DFT results

With GGA-PBE, we obtain for Ag₃F₁₃ (space group P1, #1) a net magnetic moment of 0.00 μB per atom.

With GGA-PBE, we obtain for MnY₃Te₆ (space group R3, #146) a net magnetic moment of 0.40 μB per atom.

Calculations on Li2CuP (space group P63/mmc) with r2SCAN+rVV10 yield a net magnetic moment of 0.00 μB per atom.

With r²SCAN, we obtain for SnCo₃MnTiSb (space group R3m, #160) a net magnetic moment of 0.72 μB per atom.

With GGA-PBE, we obtain for ScCeS₂ (space group P3̄m1, #164) a net magnetic moment of 0.28 μB per atom.

Calculations on PtNa₂ (space group I4/mcm, #140) with GGA-PBE yield a net magnetic moment of 0.00 μB per atom.

Calculations on Ba₆N₃Te (space group P6₃/m, #176) with r²SCAN yield a net magnetic moment of 0.00 μB per atom.

Calculations on HoLiP₂S₆ (space group P3̄1c, #163) with r2SCAN+rVV10 (remark: 4f moments left out) yield a net magnetic moment of 0.00 μB per atom.